Computed values

Y5In2Bi2 (space group Cmce, no. 64)
functional: r2SCAN+rVV10
mean Bader atomic volume of yttrium: 18.6 Å^3
mean Bader atomic volume of indium: 38.8 Å^3
mean Bader atomic volume of bismuth: 45.8 Å^3

TiNb6V (space group Cmmm, no. 65)
functional: r2SCAN
mean Bader atomic volume of titanium: 12.1 Å^3
mean Bader atomic volume of niobium: 18.9 Å^3
mean Bader atomic volume of vanadium: 14.5 Å^3

AgAl3 (space group P-1, no. 2)
functional: r2SCAN
mean Bader atomic volume of silver: 21.0 Å^3
mean Bader atomic volume of aluminum: 14.8 Å^3

CaRu2GeSi (space group I4mm, no. 107)
functional: r2SCAN
mean Bader atomic volume of calcium: 13.2 Å^3
mean Bader atomic volume of ruthenium: 20.4 Å^3
mean Bader atomic volume of germanium: 18.4 Å^3
mean Bader atomic volume of silicon: 14.6 Å^3

Ba2LaGaSe5 (space group P-1)
functional: r2SCAN+rVV10
mean Bader atomic volume of barium: 27.5 Å^3
mean Bader atomic volume of lanthanum: 22.1 Å^3
mean Bader atomic volume of gallium: 13.8 Å^3
mean Bader atomic volume of selenium: 36.6 Å^3

Sc2H4S (space group R-3m, no. 166)
functional: r2SCAN
mean Bader atomic volume of scandium: 9.5 Å^3
mean Bader atomic volume of hydrogen: 6.6 Å^3
mean Bader atomic volume of sulfur: 21.6 Å^3

Na2CdZrS4 (space group P2/m, no. 10)
functional: r2SCAN
mean Bader atomic volume of sodium: 9.2 Å^3
mean Bader atomic volume of cadmium: 16.5 Å^3
mean Bader atomic volume of zirconium: 12.6 Å^3
mean Bader atomic volume of sulfur: 30.2 Å^3

HfCuP2 (space group P4/nmm, no. 129)
functional: r2SCAN
mean Bader atomic volume of hafnium: 12.6 Å^3
mean Bader atomic volume of copper: 11.2 Å^3
mean Bader atomic volume of phosphorus: 17.6 Å^3

CaNi2Ir3 (space group P6/mmm, no. 191)
functional: r2SCAN
mean Bader atomic volume of calcium: 12.4 Å^3
mean Bader atomic volume of nickel: 11.8 Å^3
mean Bader atomic volume of iridium: 19.4 Å^3

SrMgZnSn2 (space group P4/nmm, no. 129)
functional: r2SCAN
mean Bader atomic volume of strontium: 21.3 Å^3
mean Bader atomic volume of magnesium: 8.0 Å^3
mean Bader atomic volume of zinc: 19.9 Å^3
mean Bader atomic volume of tin: 40.4 Å^3

C15H14O4S (space group P-1, no. 2)
functional: r2SCAN+rVV10
mean Bader atomic volume of carbon: 10.2 Å^3
mean Bader atomic volume of hydrogen: 6.2 Å^3
mean Bader atomic volume of oxygen: 17.2 Å^3
mean Bader atomic volume of sulfur: 6.8 Å^3

BaGa2Al2 (space group P4/nmm, no. 129)
functional: r2SCAN
mean Bader atomic volume of barium: 26.1 Å^3
mean Bader atomic volume of gallium: 27.8 Å^3
mean Bader atomic volume of aluminum: 15.9 Å^3

SrFe2F6 (space group C2/m, no. 12)
functional: r2SCAN+U
mean Bader atomic volume of strontium: 17.3 Å^3
mean Bader atomic volume of iron: 10.1 Å^3
mean Bader atomic volume of fluorine: 16.0 Å^3

Pd8Au2Sn (space group C2/m)
functional: r2SCAN
mean Bader atomic volume of palladium: 15.4 Å^3
mean Bader atomic volume of gold: 17.4 Å^3
mean Bader atomic volume of tin: 14.9 Å^3

Ti4Mo2C3Sb3 (space group C2/c)
functional: r2SCAN
mean Bader atomic volume of titanium: 9.5 Å^3
mean Bader atomic volume of molybdenum: 14.1 Å^3
mean Bader atomic volume of carbon: 12.5 Å^3
mean Bader atomic volume of antimony: 24.8 Å^3

(NH4)3Fe(PO3F)2F2 (space group P21/m, no. 11)
functional: r2SCAN+U+rVV10
mean Bader atomic volume of nitrogen: 14.4 Å^3
mean Bader atomic volume of hydrogen: 2.5 Å^3
mean Bader atomic volume of iron: 7.3 Å^3
mean Bader atomic volume of phosphorus: 2.9 Å^3
mean Bader atomic volume of oxygen: 16.0 Å^3
mean Bader atomic volume of fluorine: 15.1 Å^3

Na3Ba2SrAs2P (space group Amm2)
functional: r2SCAN+rVV10
mean Bader atomic volume of sodium: 10.4 Å^3
mean Bader atomic volume of barium: 30.2 Å^3
mean Bader atomic volume of strontium: 22.2 Å^3
mean Bader atomic volume of arsenic: 45.9 Å^3
mean Bader atomic volume of phosphorus: 48.6 Å^3

Ca2Rh3IrGa4 (space group P-4m2, no. 115)
functional: r2SCAN
mean Bader atomic volume of calcium: 13.5 Å^3
mean Bader atomic volume of rhodium: 22.9 Å^3
mean Bader atomic volume of iridium: 23.6 Å^3
mean Bader atomic volume of gallium: 15.4 Å^3

FeCoPd4 (space group P4/mmm, no. 123)
functional: r2SCAN
mean Bader atomic volume of iron: 10.6 Å^3
mean Bader atomic volume of cobalt: 10.8 Å^3
mean Bader atomic volume of palladium: 15.6 Å^3

CsCeSeF2 (space group Cmcm, no. 63)
functional: r2SCAN+rVV10
mean Bader atomic volume of cesium: 35.9 Å^3
mean Bader atomic volume of cerium: 20.4 Å^3
mean Bader atomic volume of selenium: 39.8 Å^3
mean Bader atomic volume of fluorine: 17.6 Å^3

ScTaMn4 (space group R3m, no. 160)
functional: r2SCAN
mean Bader atomic volume of scandium: 10.5 Å^3
mean Bader atomic volume of tantalum: 19.0 Å^3
mean Bader atomic volume of manganese: 14.9 Å^3

germanium dibromide (space group Cmce, no. 64)
functional: r2SCAN+rVV10
mean Bader atomic volume of germanium: 17.5 Å^3
mean Bader atomic volume of bromine: 35.6 Å^3

C11H18Cl3N3O3 (space group Pc)
functional: r2SCAN+rVV10
mean Bader atomic volume of carbon: 7.2 Å^3
mean Bader atomic volume of hydrogen: 5.5 Å^3
mean Bader atomic volume of oxygen: 17.4 Å^3
mean Bader atomic volume of nitrogen: 13.0 Å^3
mean Bader atomic volume of chlorine: 30.6 Å^3

V2NiPt3 (space group Cmmm, no. 65)
functional: r2SCAN
mean Bader atomic volume of vanadium: 9.5 Å^3
mean Bader atomic volume of nickel: 11.0 Å^3
mean Bader atomic volume of platinum: 17.9 Å^3